Computed values

compound	functional	remark	300 °C reverse rate constant per site at unit coverages, log10(k/s⁻¹)
reaction Cu(CH3)* → Cu* + CH3* on Al-terminated θ-CuAl2(001)	harmonic transition-state theory on RPBE//rev-vdW-DF2	the surface itself rearranges; the saddle has no imaginary mode on a rigid slab	7.5